Calculated properties

Crystal  Space group  Method  Result
silver platinum oxide AgPt₂O₆  P-31m, #162  DFT-r2SCAN  magnetic moment per atom 0.00 μB/atom
CsCl-type SrS  -  r2SCAN shifted to the HSE06 gap  photon energy at which the direct absorption coefficient reaches 10 μm⁻¹ 3.41 eV; absorption coefficient at 589 nm from direct transitions 0.00 per μm; ideal solar conversion efficiency of a 0.5 micron thick PV cell without phonon-assisted absorption 3.1 %